Calculated properties

Task: estimate the HSE06 + SOC result for electrons as charge carriers in antiperovskite Rb₃OBr.
Answer: thermopower at 900 K for a doping level of 1e+18 cm⁻³ -512 μV K⁻¹, thermopower at 900 K for a doping level of 1e+19 cm⁻³ -316 μV K⁻¹ and thermopower at 900 K for a doping level of 1e+20 cm⁻³ -139 μV K⁻¹